| Formula | Symmetry | System | Functional | Remark | Result |
|---|---|---|---|---|---|
| GaAl3N4 | No. 9 | Zn on the Ga site (Zn_Ga), 1 out of 4 | r²SCAN | - | unit-cell edge length a 10.78 Å; cell parameter along the b axis 6.223 Å; unit-cell parameter c 5.405 Å; avg. dopant–NN distance (4 neighbors) 2.007 Å; relative change in mean atomic volume 0.370 % |
| BaLaFeNbO6 | No. 82 | - | r²SCAN | - | unit-cell edge length a 5.660 Å; unit-cell parameter c 8.182 Å |
| Sc3HfAl8 | No. 160 | Mg on the Sc site (Mg_Sc) (next to 12 Al, 1 Hf and 3 Sc), 1 out of 12 | r²SCAN | - | unit-cell edge length a 5.315 Å; unit-cell parameter c 26.08 Å; avg. dopant–NN distance (16 neighbors) 3.173 Å; relative change in mean atomic volume 0.052 % |
| BaH2O7Cl2 | No. 15 | Se on the O site (Se_O) (site 4 of 4), 1 out of 14 | HSE | - | unit-cell edge length a 13.45 Å; cell parameter along the b axis 8.052 Å; unit-cell parameter c 9.754 Å; average distance from the dopant site to its nearest neighbor 2.202 Å; relative change in mean atomic volume 10.16 % |
| NiTeO4 | No. 74 | - | HSE | not the ground state | unit-cell edge length a 6.046 Å; cell parameter along the b axis 6.046 Å; unit-cell parameter c 8.631 Å; ρ_calc 5.270 g/cm^3; avg. NN distance r_NN 1.941 Å; shortest interatomic contact 1.864 Å |
| HfGe5N8 | No. 166 | O on the N site (O_N) (next to 4 Ge), 1 out of 16 | r²SCAN | - | unit-cell edge length a 5.931 Å; unit-cell parameter c 14.92 Å; avg. dopant–NN distance (4 neighbors) 2.116 Å; relative change in mean atomic volume 2.424 % |
| Sc3Pt2 | - | (10-10) film, thickness: approx. 12 Å | GGA-PBEsol | - | unit-cell edge length a 4.534 Å; cell parameter along the b axis 5.575 Å; avg. NN distance r_NN 2.670 Å; geometric thickness (center to center of the outermost atoms) 10.19 Å |
| rock-salt ScS | - | O on the S site (O_S), 1 out of 16 | r²SCAN | - | unit-cell edge length a 5.172 Å; avg. dopant–NN distance (6 neighbors) 2.367 Å; relative change in mean atomic volume -2.170 % |